Computed values

[r²SCAN] Y5Ti3N8 (R-3m): ε_misfit on 4H-SiC(0001) (best match with symmetry retained) = 5.9 %, minimum matching area on 4H-SiC(0001) within 2% lattice mismatch = 246 Å², strain ε of the best simple, symmetry-retaining epitaxial fit to 4H-SiC(0001) = 5.9 %, in-plane strain for the closest simple match to a 4H-SiC(0001) substrate = 5.9 %
[r²SCAN] RbInO2 (R-3m): ε_misfit on 4H-SiC(0001) (best match with symmetry retained) = 6.2 %, minimum matching area on 4H-SiC(0001) within 2% lattice mismatch = 107 Å², strain ε of the best simple, symmetry-retaining epitaxial fit to 4H-SiC(0001) = 8.0 %, in-plane strain for the closest simple match to a 4H-SiC(0001) substrate = 8.0 %
[r²SCAN] cubic magnesium peroxide: ε_misfit on 4H-SiC(0001) (best match with symmetry retained) = 10.0 %, minimum matching area on 4H-SiC(0001) within 2% lattice mismatch = 156 Å², strain ε of the best simple, symmetry-retaining epitaxial fit to 4H-SiC(0001) = 10.0 %, in-plane strain for the closest simple match to a 4H-SiC(0001) substrate = 10.0 %